First-principles data

When acetic acid adsorbed on hydroxylated β-Ga2O3(010), with 5.8 terminal OH and 5.8 bridging OH per nm² (coverage 0.73 per nm², intact) is calculated with ωB97M-V//r2SCAN+rVV10 (remark: not checked against measurements), the adsorbate binding energy Eb (more negative = stronger binding) is -1.37 eV.

When the gas-phase oxidative addition CuCl + HCl → CuHCl2 is calculated with ωB97M-V//ωB97X-D3(BJ) (remark: this method missed its lab check on transition metals' reaction enthalpies; a species has a lower, rearranged form; a species is a high-lying triplet, not what would really form), the molar reaction enthalpy ΔrH at T = 298 K is 197.9 kJ/mol, the ΔG of reaction at 100 °C and 1 bar is 235.0 kJ/mol, the ΔG of reaction at 200 °C and 1 bar is 245.5 kJ/mol, the ΔG of reaction at 300 °C and 1 bar is 255.8 kJ/mol and the ΔG of reaction at 400 °C and 1 bar is 266.1 kJ/mol.

We ran r2SCAN+rVV10 on a vacuum-separated ZrO₂ (011) slab containing 8 cation layers and constructed from the monoclinic structure (space group P21/c) (after adsorption of 3 NH₃ per 38 Å² on each of the two surfaces) (remark: not checked against measurements) and found that its surface stress f along the 5.13 Å cell axis (f > 0 for tension) is -0.94 N/m, its transverse surface stress (90° to the 5.13 Å cell axis, tensile > 0) is 0.49 N/m and its absolute off-diagonal component of the surface stress tensor, with one axis along the 5.13 Å cell edge is 0.24 N/m.

When the etch step (*N)2(*NH)Si(SH) + HF(g) + H2O(g) → (*N)2(*NH)SiF + H2O(g) + H2S(g) (HF replacing SH, with H2O as the proton's relay) on β-Si₃N₄(0001) with surface group densities of 6.0 nm⁻² for NH₂ and 6.0 nm⁻² for NH (simulation box with 1.50 nm² in-plane area) is calculated with transition-state theory on rev-vdW-DF2//r2SCAN+rVV10 (remark: r2SCAN+rVV10 missed its lab check on barriers; a barrierless path may exist; a higher saddle may lie on the way; a lower adsorbed state, with the proton already passed, may exist), the log₁₀[k(25 °C)/s⁻¹] for reaction from the adsorbed complex is -14.6, the log₁₀[k(250 °C)/s⁻¹] for reaction from the adsorbed complex is -3.0 and the log₁₀[k(600 °C)/s⁻¹] for reaction from the adsorbed complex is 3.2.

When an O atom (bonded to 1 In, 1 Ga and 2 Zn; 2.97 Å from the defect) at an O vacancy (charge +2; the missing O was bonded to 1 Ga and 2 Zn; nearest metals Zn at 2.4 Å, Ga at 2.5 Å, Zn at 2.7 Å, Zn at 3.0 Å and Zn at 3.4 Å) in amorphous In-Ga-Zn oxide (In:Ga:Zn = 5:1:3) is calculated with DFT-r2SCAN (remark: not checked against measurements; a learned potential made the glass; includes a lasting rearrangement of the glass; without the cell's charged background, about 0.2 eV higher per unit of positive charge; with the core hole its sign may differ), the initial-state ΔBE(O 1s) vs. the O mean in the defect-free film is 0.25 eV and the O 1s binding energy shift in the initial-state approximation, relative to the same atom without the defect is 0.34 eV.

When cubic SiC (3C, F-43m) with 6.25% of the carbon atoms replaced by gallium (3.0×10²¹ cm⁻³) (periodically doped with neutral impurities, r2SCAN cell parameters from before doping, excluding SOC) is calculated with TASK on r2SCAN geometries (remark: not checked against measurements; its carriers are neither clearly free nor bound; the valence band edge is ill-defined), the calculated mean energy of the lowest minority-spin impurity band in the gap (above the valence band edge) is 0.76 eV, the calculated bottom of the lowest minority-spin impurity band in the gap (above the valence band edge) is 0.55 eV, the calculated top of the lowest minority-spin impurity band in the gap (above the valence band edge) is 1.51 eV, the filling of the lowest minority-spin dopant-induced band in the energy gap is 97 %, the share on Ga of the lowest minority-spin impurity band in the gap is 33 % and the site-projected weight on the neighbors of Ga (lowest in-gap impurity band, minority spin) is 27 %.

We ran DFT-r2SCAN on Al-site Ru in alpha-Al₂O₃ (net magnetization 2 μB (q = -3), 1 μB (q = -4), metastable geometry for q = -3) (remark: one charge is never the lowest (negative U); an unsure charge correction; such values missed their lab check) and found that its E(q = -3, Req of q = -4) − E(q = -3, Req of q = -3) is 2.84 eV.

When an O atom (bonded to 1 In, 1 Ga and 1 Zn; 2.90 Å from the defect) at an O vacancy holding one H (charge +1; as H on metal; the missing O was bonded to 2 In, 1 Ga and 1 Zn; nearest metals Ga at 1.8 Å, Zn at 2.0 Å, In at 2.5 Å, In at 3.1 Å and In at 3.7 Å) in amorphous InGaZnO4 of low density (5.24 g/cm³) is calculated with HSE06 on r2SCAN geometries (remark: such values missed their lab check; a learned potential made the glass), the ¹⁷O quadrupolar coupling constant C_Q is 5.39 MHz.

We ran DFT-HSE06 on the complex formed by O-site F and O-site F in α-quartz SiO₂ [P3₂21] (charge -1, spin 1/2, about C1 symmetry, nucleus: O with 2 Si at 1.58 to 1.70 Å, 1.7 Å from the atom with the most spin) (remark: this charge is never the stable one) and found that its site-projected net spin of p character (PAW sphere) is 0.030 electrons.

When MoOCl4 adsorbed on clean NiSi(010) facet (space group No. 62 in the Pnma setting, shortest lattice vector b) (at a gas pressure of 10 Pa, in a 1.13 nm² simulation cell) is calculated with transition-state theory on r2SCAN+rVV10 (remark: not checked against measurements; the slab has a lower form), the log10 θeq of the intact molecule at 250 °C, neglecting reactions is 0.0.

We ran binary-encounter-Bethe (BEB) theory on Hartree-Fock orbitals with an ωB97M-V threshold on gaseous Mo(C4H6)(CO)2 (name: (butadiene)dicarbonylmolybdenum) (remark: not checked against measurements; Hartree-Fock's electronic state may differ from DFT's) and found that its total ionization cross section at an incident electron energy of 50 eV is 19.2 Å², its total ionization cross section at an incident electron energy of 70 eV is 20.5 Å², its total ionization cross section at an incident electron energy of 100 eV is 20.1 Å², its total ionization cross section at an incident electron energy of 200 eV is 16.3 Å², its total ionization cross section at an incident electron energy of 500 eV is 9.73 Å² and its total ionization cross section at an incident electron energy of 1000 eV is 5.94 Å².

We ran r2SCAN+rVV10 on the etch step (*Si)2(*SiH)Si(OH) + HBr(g) → (*Si)2(*SiH)SiBr + H2O(g) (HBr replacing OH) on Si(100)-(2×1), with one OH and one H on each dimer, and every OH on the same side of the row (1.18 nm² cell) (remark: not checked against measurements) and found that its adsorption energy of the unreacted molecule (negative = exothermic) is -0.51 eV, its reaction energy at infinite separation of both reactants and products is -0.28 eV, its energy of the adsorbed product state with respect to the separated reactants is -0.67 eV and its desorption energy of the product molecule is 0.39 eV.

We ran r2SCAN+rVV10 on rock salt Al0.75Sc0.25N with Zn on 12.5% of the cation sites and compensating vacancies on 4.17% of the N sites (stress-free, one quasi-random Al30Sc12Zn6N46 cell) (remark: not checked against measurements) and found that its unit-cell parameter a is 4.206 angstrom.

We ran r2SCAN-D4//ωB97X-D3(BJ) on the gas-phase dissociation AlMe3(AsH3) → AlMe2(AsH3) + CH3 (remark: not checked against measurements) and found that its 0 K bond dissociation energy is 3.22 eV.

We ran B2GP-PLYP-D3(BJ)//ωB97X-D3(BJ) on CrOCl₃ → CrOCl₂ + Cl (gas phase) (remark: not checked against measurements; spin-contaminated) and found that its 0 K bond dissociation energy is 1.88 eV.

We ran r2SCAN+rVV10//rev-vdW-DF2 on Al(CH₃CH(CH₂)CH₃)2* + TiI₄* → Al(CH₃CH(CH₂)CH₃)2I* + TiI₃* on the Al-terminated γ-TiAl(110) surface (remark: this method puts whole depositions too far uphill; the energy of spin polarization is rev-vdW-DF2's; an adsorbed state has a lower form, perhaps behind a barrier; the slab's lower magnetic state isn't used) and found that its ΔE_rxn (species adsorbed separately) is -1.57 eV.

When Ta₂Be intermetallic [I4/mcm] is calculated with TASK (remark: not checked against measurements), the ρ₀λ product along a (constant mean free path approximation) is 14.3 ×10⁻¹⁶ Ω m², the ρ₀λ product along c (constant mean free path approximation) is 9.57 ×10⁻¹⁶ Ω m² and the direction-averaged ρ₀λ product (constant mean free path approximation) is 12.3 ×10⁻¹⁶ Ω m².

We ran r2SCAN-D4//PBE0-D3(BJ) on the gas-phase reaction TiCp(NMe2)3 → Ti(NMe2)3 + Cp (remark: not checked against measurements) and found that its reaction enthalpy for bond cleavage at 298 K is 332.7 kJ/mol.

We ran transition-state theory on rev-vdW-DF2//r2SCAN+rVV10 on the reaction [C4H9O3P]H* + MoCl5 → [C4H9O3P]MoCl4* + HCl at a full inhibitor layer of butylphosphonic acid (bound by BuPO3H2 → PC4H10O3* + ½ H2; 5.4 per nm²) on bare Cu(111) surface (at a gas pressure of 10 Pa, in a 1.48 nm² simulation cell) (remark: not checked against measurements; from a constrained structure, not a true saddle; the adsorbed precursor is ionized, so this holds only at about one per cell; with estimated vibrations) and found that its activation energy for reaction out of the adsorbed state from the Arrhenius equation at 400 °C is 3.76 eV and its lg(k/s⁻¹) for the reaction starting from the adsorbed state, 400 °C is -15.4.

We ran HSE06 ΔSCF on r2SCAN+rVV10 geometries on a C atom (bonded to 3 H and Ga; C-Ga 1.99 Å; one of 2 alike) of intact adsorbed GaMe3 on HfO₂(1̄11) (monoclinic, hydroxylated, 2.3 terminal OH nm⁻² + 2.3 bridging OH nm⁻²) (at a coverage of 0.76/nm²) (remark: its lab check passed, but had no case like this) and found that its BE(C 1s) relative to E_vac of the surface prior to adsorption (single-line experimental calibration) is 288.36 eV.

We ran DFT-r2SCAN on the C self-interstitial in 4H-SiC [P6₃mc] (4H host, defect of charge -2 at the C site having 4 Si atoms 1.89 Å away) (remark: such values missed their lab check) and found that its initial-state ΔBE(C 1s) vs. defect-free crystal (single atom at r = 3.0 Å from defect center) is -0.80 eV, its initial-state ΔBE(C 1s) vs. defect-free crystal (single atom at r = 3.1 Å from defect center) is -0.66 eV, its initial-state ΔBE(C 1s) vs. defect-free crystal (single atom at r = 3.3 Å from defect center) is -0.60 eV and its initial-state ΔBE(C 1s) vs. defect-free crystal (single atom at r = 3.6 Å from defect center) is -1.11 eV.

We ran transition-state theory on r2SCAN+rVV10 on one H2O molecule in Ta₂O₅ (amorphous) (at one supercell's bottleneck, ringed by 7 Ta and 7 O atoms and centred 1.98 Å from the nearest atom of the empty host, with a closest H–O contact of 1.80 Å) (remark: not checked against measurements; a learned potential made the glass; bonds of the glass change; for the intact gas, which may also react with the glass; one of the path's saddles is unconfirmed, so the barrier may be too low; a lower path may be missing; uncertain by an order of magnitude or more; a real film may be far more permeable) and found that its log10 permeability coefficient (mol m⁻¹ s⁻¹ Pa⁻¹) for that cell at 200 °C, dilute gas is -26.4 and its log10 permeability coefficient (mol m⁻¹ s⁻¹ Pa⁻¹) for that cell at 400 °C, dilute gas is -23.1.

When one Pt atom filling a single Ni vacancy 4.3 Å beneath the Al-terminated (100) facet of NiAl is calculated with RPBE on rescaled rev-vdW-DF2 geometries (remark: the same calculation in rev-vdW-DF2 missed its lab check on pure metals; the clean slab may be magnetic), the energy to replace one nickel atom with platinum, using solid platinum and ferromagnetic solid nickel as reservoirs is -0.55 eV.

When InAs (F-43m) with Se on 3.12% of the As sites (5.6×10²⁰ cm⁻³) (periodic array of neutral dopants, at the undoped r2SCAN+rVV10 lattice, no spin-orbit coupling) is calculated with DFT-r2SCAN (remark: not checked against measurements), the ΔEV on doping (host-core aligned) is -0.065 eV, the unfolded weight at the valence band edge Ev is 98 %, the Se character at the top of the valence band is 1.4 %, the dopant-induced CB edge shift (host-core reference) is -0.074 eV, the spectral weight PKm(k) of the conduction band edge state is 99 % and the Se character at the bottom of the conduction band is 1.1 %.

When a rocksalt-structured MgO/BeO superlattice with (001) interfaces (1/1 cation-layer period, stress-free, P21 symmetry) is calculated with DD-PBE0 on r2SCAN+rVV10 geometries (remark: not checked against measurements; the rock-salt cell is probably only metastable), the calculated band gap Eg is 8.2 eV.

We ran PBE0-D3(BJ) on the gas-phase reaction Ti(OMe)4 + HF → TiF(OMe)3 + MeOH (remark: not checked against measurements) and found that its ΔH(298 K) of reaction is -46.1 kJ/mol and its reaction entropy ΔSr (298 K, 1 bar) is 15 J/(mol K).

When gaseous ZrCp(NMe2)2⁺ (cation of: (cyclopentadienyl)bis(dimethylamido)zirconium) is calculated with ωB97M-V//ωB97X-D3(BJ), the GS spin multiplicity is 1.

We ran DFT-r2SCAN on bulk GaAs (F-43m) in which 1.56% of the arsenic sites are occupied by selenium (impurity density 3.4×10²⁰ cm⁻³) (neutral dopants in a periodic supercell, undoped r2SCAN lattice parameters) (remark: the same calculation in HSE06 missed its lab check) and found that its Δm*_opt/m*_opt due to SOC (rigid-band undoped host, same electron count) is 1 %.

When Hf(NH₂)I on Hf/N-terminated HfN(100) is calculated with optB88-vdW//rev-vdW-DF2 (remark: the same calculation in rev-vdW-DF2 missed its lab check; the program warned about an electronic state), the ΔE_form (ref. Hf(s), HI(g), NH₃(g), H₂(g)) is -3.63 eV.

We ran transition-state theory on CCSD(T)//PBE0-D3(BJ) on the gas-phase reaction SiMe2Cl2 + NH3 → SiMe2Cl(NH2) + HCl (remark: not checked against measurements; the barrier from the reactants' complex may be much higher) and found that its log10 of the pseudo-first-order rate constant in s⁻¹ at 100 Pa of co-reactant and 200 °C is -3.2, its log10 of the pseudo-first-order rate constant in s⁻¹ at 100 Pa of co-reactant and 300 °C is -2.2 and its log10 of the pseudo-first-order rate constant in s⁻¹ at 100 Pa of co-reactant and 400 °C is -1.6.

When Cd substitutional at the Ga site of freestanding single-layer GaS is calculated with r2SCAN+rVV10 (remark: a lower bound, as the guest's own compounds aren't counted; not checked against measurements), the formation enthalpy of the neutral defect, ΔHf(q = 0), Ga-rich, Cd chemical potential set by hcp Cd is 1.48 eV and the formation enthalpy of the neutral defect, ΔHf(q = 0), S-rich, Cd chemical potential set by hcp Cd is 0.01 eV.

When gaseous SnH2Me (name: dihydrido(methyl)tin) is calculated with ωB97X-D3(BJ), the zero-point vibrational energy is 1.317 eV, the harmonic frequency of the softest vibrational mode is 112 cm^-1 and the largest harmonic wavenumber is 3181 cm^-1.